Calculated properties

[HSE06, on the structure from r2SCAN+U, of the electrons alone, at long wavelengths] Co₃Ge₆Li₃O₁₆ (P2₁): n_max − n_min = 0.149, real part of the refractive index = 2.009